Calculated properties

rev-vdW-DF2 gives CdSbAs [R3m] a net magnetization of 0.00 Bohr magnetons per atom.
r2SCAN+rVV10 predicts that KMgH3 [Pm-3m] has a net magnetization of 0.00 Bohr magnetons per atom.
r2SCAN+rVV10 predicts that Bi2ScSe4Cl [C2/m] has a net magnetization of 0.00 Bohr magnetons per atom.
r2SCAN+rVV10 predicts that Cs3LaSb2O6 [P-3m1] has a net magnetization of 0.00 Bohr magnetons per atom.
r2SCAN+rVV10 gives Zr3Ti2Ge3 [P63/mcm] a net magnetization of 0.00 Bohr magnetons per atom.
r²SCAN predicts that SrW4O12 [Im-3m] has a net magnetization of 0.00 Bohr magnetons per atom.
r2SCAN+U gives BaDy2CoO5 [Immm] (remark: 4f moments left out) a net magnetization of 0.00 Bohr magnetons per atom.
r2SCAN+rVV10 gives Y3Te2Se2 [C2/m] a net magnetization of 0.00 Bohr magnetons per atom.
PBE0 predicts that InAsO3 [Pnma] has a net magnetization of 0.00 Bohr magnetons per atom.
r²SCAN gives CdBeTe2 [I-42d] a net magnetization of 0.00 Bohr magnetons per atom.
r²SCAN predicts that YbBr2 [Pnnm] has a net magnetization of 0.00 Bohr magnetons per atom.
r²SCAN predicts that Re7Ni9 [I4/mmm] (remark: the magnetic order is undecided) has a net magnetization of 0.16 Bohr magnetons per atom.